Simulation summary

Formula, Symmetry, System, Theory, Remark, Result, measured
Si3N4, P63/m, "β-Si3N4-type structure, in shear on (10-10) along [-12-10], other stresses relaxed", r2SCAN, "past the peak, where the crystal may have given way", distance between the Si-N neighbours that the load stretches most (at 27.1% shear strain) 1.816 Å, -
dissociative electron capture by gaseous CF₃CHO to give CF₂CHO + F⁻, -, parent molecule: trifluoroacetaldehyde, B2GP-PLYP-D3(BJ)//ωB97X-D3(BJ), not checked against measurements, thermochemical threshold energy at 0 K 1.45 eV, -
ZnInGaO₄, R3m, "Fe substitutional on Zn, ordered model, charge +2, 4 unpaired electrons, no free-carrier scattering, 1e20 defects/cm³, averaged over directions", PBEsol (partly with r2SCAN force constants) + T-matrix and Boltzmann transport, "the same calculation in r2SCAN missed its lab check on dopants that give free carriers; the defect's scattering is probably a little low; leaves out scattering by the defect's spin or reorientation; the real, disordered material conducts heat much less well", lattice thermal conductivity at 300 K (free paths limited by boundaries to 20 nm) 4.73 W/(m K); lattice thermal conductivity at 300 K (free paths limited by boundaries to 100 nm) 7.89 W/(m K); lattice thermal conductivity at 300 K (free paths limited by boundaries to 1000 nm) 13.1 W/(m K), -
β-SiC, -, "Al interstitial, charge +3, no free-carrier scattering, 1e20 defects/cm³", PBEsol (partly with r2SCAN force constants) + T-matrix and Boltzmann transport, the same calculation in r2SCAN missed its lab check on dopants that give free carriers; the defect's scattering is probably a little low; may not be converged in the phonon mesh, lattice thermal conductivity at 300 K (free paths limited by boundaries to 20 nm) 26.7 W/(m K); lattice thermal conductivity at 300 K (free paths limited by boundaries to 100 nm) 59.4 W/(m K); lattice thermal conductivity at 300 K (free paths limited by boundaries to 1000 nm) 125 W/(m K), -
bare W(110) versus amorphous Si3N4 with 4.3 NH2 and 4.3 NH per nm², -, "initial uptake of (cyclopentadienyl)trimethoxohafnium after the inhibitor acetylacetone (enol) (100 Pa; a layer with a one-molecule gap in each cell wherever it stays), precursor at 10 Pa", transition-state theory on optB88-vdW//r2SCAN+rVV10 (no better than guessing on published processes), "r2SCAN+rVV10 missed its lab check on sticking probabilities; first steps on ideal surfaces, not a film's selectivity; one patch of a glass that a learned potential made; the slab has a lower form; this approach missed its lab check on selectivity; uptake on W(110) is rough", log10 of the uptake rate on W(110) over that on Si3N4 (250 °C) 14.5; log10 of the uptake rate on W(110) over that on Si3N4 (350 °C) 11.9, -
InH₃⁻ + NH₃⁺ ion-pair channel of gas-phase InH₃(NH₃) under electron impact, -, -, PBE0-D3(BJ)//ωB97X-D3(BJ), not checked against measurements, thermochemical threshold energy at 0 K 10.15 eV, -
the reaction CCHCHC* → CHCHC* + C* on Ir(211), -, -, harmonic transition-state theory on r2SCAN+rVV10//rev-vdW-DF2, the same calculation in rev-vdW-DF2 missed its lab check on barriers; a much lower path may exist, "log10 of the forward rate constant in s⁻¹ (200 °C) 1.6; log10 of the forward rate constant in s⁻¹ (300 °C) 3.6; log10 of the forward rate constant in s⁻¹ (400 °C) 5.0; log10 of the backward rate constant in s⁻¹ (300 °C, per site at unit coverages) -1.3", -
amorphous Al2O3 with 7.2 OH per nm², -, "reaction [C4H9O3P]H* + Ru(EtCp)2 → [C4H9O3P]Ru(EtCp)* + EtCpH (Ru(EtCp)2 = bis(ethylcyclopentadienyl)ruthenium) at a full inhibitor layer of butylphosphonic acid (bound by BuPO3H2 + OH* → PC4H10O3* + H2O; 5.4 per nm²), 1.11 nm² cell", HSE06-D3(BJ)//r2SCAN+rVV10, not checked against measurements; an unconfirmed saddle; one patch of a glass that a learned potential made; the reference layer relaxed to a lower form; the slab has a lower form, transition-state energy (relative to the separated reactants) 3.31 eV; activation barrier (from the adsorbed state) 4.05 eV, -
gamma-CuBr, F-43m, -, RPBE//rev-vdW-DF2, on a k-mesh that can miss the band edges, calculated band gap 0.61 eV, band gap = 2.99 eV (zincblende)
B19 WIr, -, -, PBEsol, not checked against measurements, "product ρλ of resistivity and mean free path (constant mean free path, along a) 6.75 ×10⁻¹⁶ Ω m²; product ρλ of resistivity and mean free path (constant mean free path, along b) 6.79 ×10⁻¹⁶ Ω m²; product ρλ of resistivity and mean free path (constant mean free path, along c) 9.14 ×10⁻¹⁶ Ω m²; product ρλ of resistivity and mean free path (constant mean free path, averaged over directions) 7.41 ×10⁻¹⁶ Ω m²", -
outward H diffusion at Mo(110), -, "the most weakly bound atom of an adsorbed layer of 14.3 H atoms/nm² (8 per cell), with the others left on the surface, from its most stable site 2.15 to 4.3 Å deep to that up to 2.15 Å deep, no tunneling", rev-vdW-DF2 + harmonic transition-state theory, not checked against measurements, log10 of the rate constant in s⁻¹ (200 °C) 10.5; log10 of the rate constant in s⁻¹ (300 °C) 11.0; log10 of the rate constant in s⁻¹ (400 °C) 11.4, -
oxygen vacancy near the a-Al₂O₃/a-InGaZnO₄ interface, -, "6.4 Å into the amorphous InGaZnO4 from interface 1, total charge 0, reaction: the O vacancy + H2 → 2 H on its cations", HSE06, one path at one site in one model; an end point may not be fully relaxed; not checked against measurements, energy of the initial state relative to the neutral site alone and H2 in the gas 0.51 eV; energy of the final state relative to the neutral site alone and H2 in the gas 1.05 eV, -
F on O's site in amorphous In-Ga-Zn oxide (In:Ga:Zn = 3:2:1), -, "at an O site originally bonded to Ga at 1.88 Å, Zn at 1.98 Å, In at 2.36 Å, In at 2.58 Å, Fermi level at the conduction band minimum, against ½F2 and ½O2", DD-PBE0, a learned potential made the glass; not checked against measurements; one site in one model, formation energy (charge +1) -0.47 eV, -
rutile TiO2 with 1 Hf for Ti in 16 formula units, -, "stress-free, space group Fmmm, the ideal rutile cell's axes a ≤ b, single domain at 0 K and fixed strain", LDA, the same calculation in r2SCAN+rVV10 missed its lab check; functionals disagree on whether it's polar; undoped rutile TiO2 comes out much too soft, permittivity between fields of ±1 MV/cm (along b) 189; polarization induced by 1 MV/cm (along b) 16.69 μC/cm²; energy density stored at 1 MV/cm (along b) 7.22 J/cm³, -
NiSi₂, Fm3̄m, "freestanding [110]-oriented nanowire, 0.81 nm in diameter,, 15 atoms per repeat, as Ni5Si10", r2SCAN, "this method missed its lab check on elements' work functions; magnetic here, unlike the bulk, perhaps spuriously", work function 4.70 eV, -
a free-standing (100) film of 6 cation layers cut from polar orthorhombic (Pca21) Hf0.5Zr0.5O2, -, "polar axis c, Hf and Zr in alternate planes, with 1 × (O replaced by 2 F) on each face per 26 Å² cell", r2SCAN+rVV10, not checked against measurements, change from the bulk in the spacing between cation layers 1 and 2 (counted from the polarization's positive face) 0.4 %; change from the bulk in the spacing between cation layers 2 and 3 (counted from the polarization's positive face) 0.3 %; change from the bulk in the spacing between cation layers 3 and 4 (counted from the polarization's positive face) 0.2 %; change from the bulk in the spacing between cation layers 4 and 5 (counted from the polarization's positive face) 0.3 %; change from the bulk in the spacing between cation layers 5 and 6 (counted from the polarization's positive face) 0.4 %, -